TM gives a Bi substitutional on W (BiW) in Mo4Nb3W [#123] (1 in every 4 substituted) a mean density of states in a window of roughly ±0.4 eV centred on E_F of 0.695 states/eV per atom.